1. Cl₂CsLaTe (space group Cmcm): r²SCAN+rVV10 electron effective mass m_n* (density of states) 1.2 m₀, effective density of states for electrons at room temperature 3.4e+19 cm⁻³, energy difference between the first and second conduction bands 1.51 eV, effective hole mass 11 m₀, m*_DOS,h 11 m₀, effective density of states in the valence band at room temperature 9.1e+20 cm⁻³
2. U₂In₃Sn₃ intermetallic (space group Pmmm), Mössbauer signal from 119Sn nuclei: DFT (r2SCAN) site-averaged isomer shift δ_IS (CaSnO₃ or SnO₂ reference) 2.25 mm/s
3. Sr4PtZr3O12 (space group P-1): DFT (r2SCAN) rate of change of the band gap with pressure 22.6 meV/GPa, calculated bandgap volume deformation potential α_V -3.77 eV, calculated volume deformation potential of the minimum direct band gap -3.81 eV, incompressibility K 166 GPa
4. silver aluminum tin sulfide (AgAlSnS₄) (space group I4̄): DFT (r2SCAN) electron effective mass in the ab plane 0.28 m₀, m_e*[001] 0.39 m₀
5. tin vanadium fluoride (SnVF₂) (space group C2/m): r²SCAN+U+rVV10 heat of formation -1.98 eV per atom
6. C₂GeHf₄Si (space group P6̄m2): DFT (r2SCAN) real part of the dielectric constant at a wavelength of 633 nm 5.8, Im(ε) at 633 nm 19
7. magnesium chromium nitride (Mg₆CrN₅) (space group P6₃/mcm): DFT (r2SCAN) (remark: elastically unstable) ρ 3.00 g/cm³
8. Cu₂Mn₃O₂₄P₆V (space group P1): r²SCAN+U number of electrons in occupied 3p states per P atom 1.0, band center ε_3p − E_VBM of occupied P states -5.95 eV, number of electrons in occupied 2p states per O atom 5.0, band center ε_2p − E_VBM of occupied O states -3.79 eV
9. scandium zirconium nitride (Sc₄ZrN₅) (space group Immm): DFT (r2SCAN) bulk modulus B 224 GPa
10. barium magnesium germanide (Ba₃MgGe₂) (space group Ibam): DFT (r2SCAN) E_g (r2SCAN, no SOC) 0.27 eV
11. rubidium lithium cerium telluride (Rb₂Li₂CeTe₄) (space group C2/m): r²SCAN+rVV10 effective mass of holes in the b direction 1.4 m₀, effective hole mass along a direction 6° from the a axis 1.8 m₀, hole effective mass at 6 degrees from the direction perpendicular to the ab plane 5.2 m₀
12. potassium thallium indium chloride (KTl₂InCl₆) (space group R3̄): r²SCAN+rVV10 band center ε_5s − E_VBM of occupied In states -6.29 eV, number of electrons in occupied 5p states per In atom 1.4, number of electrons in occupied 3p states per Cl atom 5.5, band center ε_3p − E_VBM of occupied Cl states -1.51 eV
13. Sr₂Zn₃ intermetallic (space group Cmce): DFT (r2SCAN) worst-axis ρ_0λ 31.5 ×10⁻¹⁶ Ω m²
14. iron tin sulfide (Fe₃Sn₂S₂) (space group R3̄m): DFT (r2SCAN) iron site moment 2.55 μ_B
15. cesium lithium barium bromide (CsLiBaBr₄) (space group P2₁/m): r²SCAN+rVV10 shifted to the HSE06 gap n_∞ 1.75, optical dielectric constant 3.06, real part of the complex refractive index at 589 nm 1.78, optical birefringence (λ → ∞) 0.026, birefringence (λ = 589 nm) 0.027, Abbe number 36
16. La₂YGa₄ intermetallic (space group Immm): DFT (r2SCAN) optical absorption per unit volume of a small spherical particle in water between 400 and 700 nm 16 μm²/μm³, optical absorption per unit volume of a small spherical particle in water between 700 and 1350 nm 5.5 μm²/μm³